Calculated properties

When a surface N atom (bonded to 2 H and Al, and to Al of the adsorbate; donating 2 H bonds to N; level with the adsorbate-free surface's top heavy atom) beside the adsorbed product of the step N-AlMe2* + N2H4 → N-AlMe(NHNH2)* + CH4 (earlier: AlMe3 monomer binds at N-H and loses Me as CH4) on AlN(10-10), with one NH2 on each top Al and one H on each top N (coverage 1.08 per nm²) is calculated with PBEsol ΔSCF on r²SCAN+rVV10 geometries (remark: its lab check passed, but had no case like this; the product may have lower forms), the N 1s core ionization energy (relative to the vacuum level of the surface with no adsorbate, calibrated using one experimental peak) is 402.62 eV and the N 1s binding energy shift relative to the substrate peak is 1.68 eV.

We ran r²SCAN ΔSCF on r²SCAN+rVV10 geometries on a surface N atom (bonded to 4 Si; 1.9 Å below the adsorbate-free surface's top heavy atom) beside intact adsorbed Hf(NMe2)4 on bare β-Si3N4(10-10) (coverage 0.76 per nm²) (remark: its lab check passed, but had no case like this; at best metastable, as a reacted form is lower; a bond of the surface opens) and found that its N 1s core ionization energy (relative to the vacuum level of the surface with no adsorbate, calibrated using one experimental peak) is 404.12 eV, its N 1s binding energy shift relative to the substrate peak is 0.60 eV, its initial-state contribution to the substrate-referenced nitrogen 1s binding-energy shift is 1.06 eV and its N 1s core-level shift from the substrate line (final-state part only) is -0.46 eV.